Computed values

r²SCAN+rVV10 gives Ta(NMe2)5 adsorbed on bare MgO(100) (associative (non-dissociative) adsorption at 0.71 nm⁻²) a shortest H(adsorbate)-Mg(surface) bond length of 2.40 Å and a largest Δr(Ta–N) upon adsorption of 0.013 Å.